Calculated properties

Task: estimate the vdW-DF-cx result for beta-SrHN.
Answer: atomic volume 14 Å³/atom

Q: What does MACE-MPA-0 (machine-learned potential) give for Pt1 Ta5 in Cmmm, no. 65?
A: The atomic volume is 18 Å³/atom.